First-principles data

At the PET-OMAD-S (machine-learned potential) level, a (010)-oriented surface of TiSi2-type TiGe2 (t_film = 8.7 Å) shows a surface energy per unit area of 1.57 J/m^2.
At the GGA-PBEsol level, a (001)-oriented surface of pyrite-type PtP2 (Pa-3) (t_film = 8.5 Å) shows a surface energy per unit area of 1.70 J/m^2.
According to GGA-PBE, a (110)-oriented surface of TiNbRu2 (Fm-3m) (t_film = 4.4 Å) has a surface energy per unit area of 2.07 J/m^2.
According to LDA, a (11-20)-oriented surface of NaMoO2 (R-3m) (t_film = 4.2 Å) (remark: doubtful: it includes the strain energy of another functional's geometry) has a surface energy per unit area of 1.72 J/m^2.